Computed values

formula	space group	system	theory	remark	quadrupole interaction constant eQV_zz/h for zirconium-91 [MHz]	η_Q	Voronoi spin population of the atom [electrons]	local s-channel spin population (PAW-sphere projection) [electrons]	atomic p spin population ρ_p (PAW sphere) [electrons]	atomic d spin population ρ_d (PAW sphere) [electrons]
monoclinic ZrO2	P21/c, No. 14	fluorine-magnesium pair (F_O–Mg_Zr), charge 0, spin 1/2, on the O site with 3 Zr at a mean 2.09 Å, about C1 symmetry, nucleus: Zr with 7 O at 2.05 to 2.25 Å, 2.25 Å from the atom with the most spin	hybrid DFT (HSE06)	this charge is never the stable one	-28.5	0.37	-0.013	-0.003	-0.001	-0.010